In₂PbI₆ in R3, No. 146
functional: PET-MAD-S 1.6 (machine-learned potential)
lowest zone-centre optic mode frequency (negative when imaginary): 28.25 cm-1

Ti₆Si₂C in P4/mmm, No. 123
functional: PET-MAD-S 1.6 (machine-learned potential)
lowest zone-centre optic mode frequency (negative when imaginary): 162.5 cm-1

Ag3SeO4F in P-43m
functional: SevenNet-0 (machine-learned potential)
lowest zone-centre optic mode frequency (negative when imaginary): 33.59 cm-1

Mg₃CuS₃Se in Cm, No. 8, lattice fixed to that of Mg₃CdS₃Se
functional: PET-MAD-S 1.6 (machine-learned potential)
lowest zone-centre optic mode frequency (negative when imaginary): 74.71 cm-1

Ag₅Al in P4/mmm, No. 123
functional: hybrid DFT (HSE06)
lowest zone-centre optic mode frequency (negative when imaginary): 56.82 cm-1

V₂O₅ in Fdd2, No. 43
functional: DFT-PBEsol
lowest zone-centre optic mode frequency (negative when imaginary): 24.83 cm-1
mean clamped-ion dielectric constant: 3.205
direction-averaged n(0): 1.790
lab value: V2O5 (Pmmn): electronic permittivity = 4, refractive index = 2.42

TaZr₃Mo₃Al in R3, No. 146
functional: DFT-PBEsol
lowest zone-centre optic mode frequency (negative when imaginary): 102.4 cm-1

Na₄AuIBrCl in P2/m, No. 10, [001] axis strained by +1.6%, remaining dimensions unchanged
functional: DFT-PBEsol
lowest zone-centre optic mode frequency (negative when imaginary): 30.76 cm-1
mean clamped-ion dielectric constant: 3.755
direction-averaged n(0): 1.938

Lu₂N in R3̄m, No. 166
functional: HSEsol
lowest zone-centre optic mode frequency (negative when imaginary): 106.7 cm-1

Pd₂Pt₂Al in C2/m, No. 12
functional: DFT-PBEsol
lowest zone-centre optic mode frequency (negative when imaginary): 96.61 cm-1

TiZnBi in I4/mmm
functional: hybrid DFT (HSE06)
lowest zone-centre optic mode frequency (negative when imaginary): 67.39 cm-1

rock-salt PbTe in Fm3̄m, No. 225, +3.6% [111] uniaxial strain
functional: DFT (r2SCAN)
lowest zone-centre optic mode frequency (negative when imaginary): -36.82 cm-1

monoclinic BaBiO3 in C2/m, -2% biaxial strain in the (001) plane
functional: SevenNet-l3i5 (machine-learned potential)
lowest zone-centre optic mode frequency (negative when imaginary): 62.56 cm-1

CsKAuP in P2₁/m, No. 11, 2 GPa
functional: DFT (r2SCAN)
lowest zone-centre optic mode frequency (negative when imaginary): 40.92 cm-1

HfZrAu2 in P4mm
functional: PET-OMAD-S (machine-learned potential)
lowest zone-centre optic mode frequency (negative when imaginary): 94.42 cm-1

Zr₆PdIn in Pm3̄, No. 200
functional: DFT-PBEsol
lowest zone-centre optic mode frequency (negative when imaginary): 100.5 cm-1
total EPC strength λ: 0.777
conduction-electron mean free path at 300 K: 2.164 nm

La₆Sb₂Se₃S in C2, No. 5
functional: PET-OMat-S (machine-learned potential)
lowest zone-centre optic mode frequency (negative when imaginary): 64.58 cm-1

CsRbBi₂S₄ in C2, No. 5, +3.6% shear deformation between [100] and [010]
functional: DFT-PBEsol
lowest zone-centre optic mode frequency (negative when imaginary): 33.77 cm-1

TiAuGa₂ in P4/mmm, No. 123, lattice fixed to that of TiAuAl₂
functional: DFT-PBEsol
lowest zone-centre optic mode frequency (negative when imaginary): 89.12 cm-1

La2ZnSi in Fm-3m
functional: DFT-PBEsol
lowest zone-centre optic mode frequency (negative when imaginary): 117.2 cm-1
total EPC strength λ: 0.527
conduction-electron mean free path at 300 K: 5.314 nm

Pb5SSe3Te in I4mm, -1.5% uniaxial strain along [001]
functional: DFT-PBEsol
lowest zone-centre optic mode frequency (negative when imaginary): -42.11 cm-1

PdInSn in Cmmm, No. 65
functional: DFT-PBEsol
lowest zone-centre optic mode frequency (negative when imaginary): 64.42 cm-1
total EPC strength λ: 0.500
conduction-electron mean free path at 300 K: 7.180 nm

Ba4SeTe3 in Pmmm
functional: DFT-PBEsol
lowest zone-centre optic mode frequency (negative when imaginary): 42.00 cm-1
mean clamped-ion dielectric constant: 6.097
directionally averaged lattice thermal conductivity κ_L at 300 K: 3.731 W/(m·K)
directionally averaged lattice thermal conductivity at 300 K without isotope scattering: 3.779 W/(m·K)
direction-averaged n(0): 2.469

NiPtCuAl in Pmmm, No. 47, lattice fixed to that of AgPtCuAl
functional: SevenNet-l3i5 (machine-learned potential)
lowest zone-centre optic mode frequency (negative when imaginary): 31.76 cm-1